Simulation summary

Crystal, Symmetry, System, measured, Method, Remark, Result
Ba2SrZr3O9, Pmm2, -, -, PBE, doubtful, hole mass (harmonic mean over directions) 1.359 m_e
LaYSc2O6, Cm, (001) in-plane biaxial strain of -1%, -, vdW-DF-cx, -, hole mass (harmonic mean over directions) 1.868 m_e
ordered InP0.375As0.625, Amm2, -, -, SCAN, doubtful: the gap is so narrow that the bands may be inverted, hole mass (harmonic mean over directions) 0.052 m_e
SnO2, I4/m, -1.6% uniaxial strain along [001], -, vdW-DF-cx, doubtful, hole mass (harmonic mean over directions) 8.297 m_e
ordered Sn0.25Si0.75O2, P-4m2, -, -, PBEsol, doubtful, hole mass (harmonic mean over directions) 2.264 m_e
RbGeBrI2, Cm, under uniaxial strain of +3.6% in the [001] direction, -, PBE+D3(BJ), -, hole mass (harmonic mean over directions) 0.163 m_e
ordered Hf0.25Ti0.75O2, P2/m, -, -, PBE+U, -, hole mass (harmonic mean over directions) 1.986 m_e
WSeTe, P-6m2, (0001) in-plane biaxial strain of -1.5%, -, rev-vdW-DF2, -, "hole mass (harmonic mean over directions) 0.662 m_e; energy relative to the unstrained cell 6.429 meV/atom; mean in-plane stress, positive in tension -2.974 GPa"
TeMoO6, Cmmm, -, -, PBE, doubtful, hole mass (harmonic mean over directions) 1.778 m_e
wurtzite magnesium telluride, P63mc, (0001) in-plane biaxial strain of +1%, -, PBE, -, "hole mass (harmonic mean over directions) 0.406 m_e; energy relative to the unstrained cell 1.239 meV/atom; mean in-plane stress, positive in tension 0.584 GPa"
TlGeI3, R3m, -, -, LDA, -, hole mass (harmonic mean over directions) 0.244 m_e
Ba2HfZrO6, P4/mmm, -, -, r²SCAN, doubtful, hole mass (harmonic mean over directions) 1.262 m_e
Hf3GeO8, P2/m, at 3 GPa, -, GLLB-SC, -, hole mass (harmonic mean over directions) 2.254 m_e
Ca2ZrSnO6, P4/mmm, -, -, revPBE, -, hole mass (harmonic mean over directions) 1.504 m_e
Cs2LiAlH6, Fm-3m, -, -, PBE, -, hole mass (harmonic mean over directions) 0.784 m_e
cubic BaCl2, Fm-3m, +0.75% uniaxial strain along [001], -, LDA, -, "hole mass (harmonic mean over directions) 1.048 m_e; energy relative to the unstrained cell 0.228 meV/atom; uniaxial stress, positive in tension 0.337 GPa"
ordered Hf0.5Zr0.5O2, Pc, (001) in-plane biaxial strain of -2.4%, -, PBE, -, "hole mass (harmonic mean over directions) 1.642 m_e; energy relative to the unstrained cell 17.95 meV/atom; mean in-plane stress, positive in tension -9.995 GPa"
Li6NCl3, I4/m, with the lattice vectors of Li6NBr3, -, PBE, doubtful, hole mass (harmonic mean over directions) 4.210 m_e
GaYBN3, P3m1, -, -, PBE, -, hole mass (harmonic mean over directions) 0.606 m_e
TiGe2O6, C222, -, -, PBE, doubtful, hole mass (harmonic mean over directions) 3.512 m_e
BiAl3O6, R3, -, -, LDA, -, hole mass (harmonic mean over directions) 1.643 m_e
ScGa3O6, P-3m1, on the lattice of ScIn3O6, -, r²SCAN+rVV10, doubtful, hole mass (harmonic mean over directions) 1.849 m_e
CdZn5O6, Pmm2, "+2.4% (001) biaxial strain, out-of-plane dimension fixed", -, PBEsol, -, hole mass (harmonic mean over directions) 0.242 m_e
titanium(IV) oxide(B), C2/m, under uniaxial strain of +2.4% in the [001] direction, "unstrained TiO2 (anatase, I41/amd): hole mass 0.8 m_e (298 K)", PBE, -, "hole mass (harmonic mean over directions) 3.458 m_e; energy relative to the unstrained cell 3.509 meV/atom; uniaxial stress, positive in tension 3.834 GPa"
ScBiAl2O6, R3, (0001) in-plane biaxial strain of +1%, -, PBE, -, "hole mass (harmonic mean over directions) 1.780 m_e; energy relative to the unstrained cell 2.510 meV/atom; mean in-plane stress, positive in tension 4.045 GPa"
Mg2Zn2S3Se, P3m1, -, -, LDA, -, hole mass (harmonic mean over directions) 0.416 m_e
Cd2ZnTe3, I-4m2, -, -, PBEsol, -, hole mass (harmonic mean over directions) 0.151 m_e
GeTiO4, P63, with the lattice vectors of GeSiO4, -, SCAN, -, hole mass (harmonic mean over directions) 2.671 m_e
willemite-II trisilicon tetranitride, -, at p = 15 GPa, -, r²SCAN, doubtful, hole mass (harmonic mean over directions) 1.304 m_e
Sc2InAlO6, P-6m2, with the lattice vectors of Sc2YAlO6, -, r²SCAN, -, hole mass (harmonic mean over directions) 1.338 m_e
ZnPtO3, Cmcm, -, -, RPBE, doubtful, hole mass (harmonic mean over directions) 1.827 m_e
PbCdSe2O6, Pm, -, -, PBEsol, doubtful, hole mass (harmonic mean over directions) 1.561 m_e